First-principles data

When N on O's site in amorphous InGaZnO4 (charge +1, as N bonded to an O, with O bonded to Ga at 1.86 Å, Zn at 2.34 Å, and N bonded to Ga at 1.92 Å, Zn at 2.02 Å, Zn at 2.03 Å) is calculated with DFT (r2SCAN) (remark: a learned potential made the glass), the O-N bond length is 1.515 Å, the largest harmonic vibrational wavenumber with only the defect atoms free to move is 810 cm^-1, the Bader partial charge on that oxygen is -0.89 e and the Bader partial charge on that nitrogen is -0.87 e.